First-principles data

Task: estimate the r2SCAN+rVV10 result for a surface Hf atom (bonded to 6 O, and to Cl of the adsorbate; 1.3 Å below the adsorbate-free surface's top heavy atom; one of 4 alike) beside reacted PCl3 (split into Cl2P (on Hf and O) and Cl (on Hf)) on bare monoclinic HfO2(-111) (coverage 0.76 per nm²) (remark: other products may be lower).
Answer: shortest Hf–O bond length 2.04 Å, max. Hf-O bond distance 2.19 Å and surface–adsorbate Hf–Cl bond length 2.62 Å